{"formula": "GdSiCl", "sg": "P-3m1", "xc": "r²SCAN+rVV10", "net moment [μB/atom]": 0.00}
{"formula": "Ti8ON7", "sg": "Fm-3m", "xc": "r²SCAN+rVV10", "shear modulus [GPa]": 190, "Young's modulus [GPa]": 468}
{"formula": "LiMgBN2", "sg": "I-4m2", "xc": "r2SCAN", "density [g/cm³]": 1.85, "energy above competing phases [meV/atom]": -22, "cohesive energy [eV/atom]": 4.89, "measured": "LiMgBN2 (tetragonal): density 1.81 g/cm³ (X-ray density)"}
{"formula": "BaAu2In2", "sg": "Pnma", "xc": "r2SCAN", "density [g/cm³]": 9.63, "energy above competing phases [meV/atom]": -17, "cohesive energy [eV/atom]": 3.39, "states at Fermi level [per eV per atom]": 0.55}